Simulation summary

Calculations on an H atom (neighbours Zn at 1.66 Å (which has 4 O), In at 1.87 Å (4 O); nearest O at 2.50 and 2.51 Å) at interstitial H (charge -1; as H on metal; nearest metals Zn at 1.7 Å, In at 1.9 Å, Zn at 3.0 Å, Ga at 3.3 Å and Ga at 3.5 Å) in reduced-density amorphous InGaZnO4 (ρ = 5.53 g cm⁻³) with r2SCAN (remark: such values missed their lab check, which had only other elements; a learned potential made the glass; usually not the lowest form at this charge) yield a ²H C_Q of 0.064 MHz and an EFG asymmetry parameter η of 0.37.